crystal & symmetry & case & theory & remark & substitution energy E_sub [eV] \\
\hline
NbH & I4/mmm & Ta substituting for Nb, 1 in 16 & DFT-PBEsol & doubtful: the cells may differ in a second way, such as a distortion that only some of them made, so their differences needn't come from the stated change & 0.08 \\
hcp Al & #194 & substitutional Bi atom, 1 out of 48 & DFT (r2SCAN) & - & 1.99 \\
WSSe & - & Br dopant on a Se site in a sheet, 1 out of 12 & DFT-PBEsol & doubtful & 1.57 \\
ordered InP0.5Sb0.5 & #115 & As dopant on a Sb site, 1 out of 8 & DFT (LDA) & doubtful: it includes the strain energy of another functional's geometry & -0.32 \\
In6P5As & P1 & Si substituting for P (site 4 of 5), 1 in 10 & MS2 & doubtful: it includes the strain energy of another functional's geometry & 1.84 \\
AlCu6Ir & #123 & Ru dopant on an Ir site, 1 out of 4 & DFT-PBE & - & 0.58 \\
MgSnN2 & P-6m2 & C substituting for N (next to 3 Mg and 2 Sn), 1 in 16 & revPBE & doubtful: it includes the strain energy of another functional's geometry & 3.56 \\
NbSiC2 & #156 & As dopant on a C site (next to 4 Si), 1 out of 16 & DFT-PBE & - & 1.29 \\
HgCd2S2Te & #156 & Cl dopant on a S site (next to 3 Cd and 1 Hg), 1 out of 8 & MACE-MPA-0 (machine-learned potential) & - & -0.43 \\
ScLuY2O6 & #156 & Mg dopant on an Y site (site 2 of 2), 1 out of 8 & MACE-MPA-0 (machine-learned potential) & - & 3.43 \\
ordered Ge0.5Si0.5C & #187 & Al dopant on a Ge site, 1 out of 9 & PBEsol+D3(BJ) & doubtful: it includes the strain energy of another functional's geometry & 0.43 \\
Ge & #164 & substitutional P atom, 1 out of 36 & DFT-PBE & doubtful: it includes the strain energy of another functional's geometry & 0.37 \\
potarite (HgPd) & - & Cd dopant on a Hg site, 1 out of 16 & SCAN & doubtful: it includes the strain energy of another functional's geometry & -0.57 \\
LiF & - & S dopant on a F site, 1 out of 16 & SevenNet-l3i5 (machine-learned potential) & - & 6.28 \\
ordered Ge0.4Si0.6 & #12 & P dopant on a Ge site (next to 4 Ge), 1 out of 12 & PBE+rVV10L & doubtful: it includes the strain energy of another functional's geometry & 0.38 \\
MoSTe & - & Bi dopant on a Te site in a sheet, 1 out of 12 & SevenNet-l3i5 (machine-learned potential) & - & 0.74 \\
CuSrOS & #6 & Se dopant on a S site (next to 1 Cu), 1 out of 8 & DFT (r2SCAN) & doubtful: it includes the strain energy of another functional's geometry & 0.39 \\
HfSeTe & - & Br dopant on a Te site in a sheet, 1 out of 12 & PET-OMat-S (machine-learned potential) & - & -0.95 \\
MoTiN2 & #164 & O dopant on a N site, 1 out of 18 & DFT-PBEsol & - & -1.63 \\
Ga2InP3 & #8 & As dopant on a P site (next to 3 Ga and 1 In), in-plane biaxial strain of -3.6%, (11-20) orientation (pseudocubic {110}), 1-in-12 substitution & DFT (r2SCAN) & - & 0.13 \\
cubic Laves phase BiAu2 & - & Sb dopant on a Bi site, 1 out of 8 & DFT (r2SCAN) & doubtful: it includes the strain energy of another functional's geometry & 0.38 \\
AlGaNAs & #160 & Te dopant on an As site, 1 out of 7 & SevenNet-0 (machine-learned potential) & - & 0.33 \\
GaP & #156 & Mg dopant on a Ga site, 1 out of 18 & DFT-PBE & doubtful & 0.59 \\
HfGeO4 & #88 & Zr dopant on a Hf site, 1 out of 4 & DFT-PBE & - & 0.12 \\
Al4Ru3Ni & #229 & Pt dopant on a Ni site, 1 out of 4 & DFT-PBEsol & - & -0.97 \\
SnSi3 & R3m & Al substituting for Sn, 1 in 7 & DFT (LDA) & - & 0.01 \\
ordered WSe1.5Te0.5 & #156 & Bi dopant on a Te site, 1 out of 4 & DFT-PBE & doubtful: it includes the strain energy of another functional's geometry & 1.65 \\
tetragonal BaO2 & I4/mmm & Ca substituting for Ba, 1 in 8 & SevenNet-l3i5 (machine-learned potential) & - & 0.16 \\
RuO2 & #205 & H dopant on an O site, 1 out of 16 & SevenNet-0 (machine-learned potential) & - & 2.71 \\
tetragonal perovskite HfSrO3 & - & Bi dopant on a Sr site, 1 out of 8 & DFT (r2SCAN) & - & 6.91 \\
PbGe & F-43m & C substituting for Ge, 1 in 16 & MACE-MPA-0 (machine-learned potential) & - & 2.62 \\
AlGa2InO6 & #146 & Cd dopant on an Al site, 1 out of 4 & DFT-PBEsol & - & 7.23 \\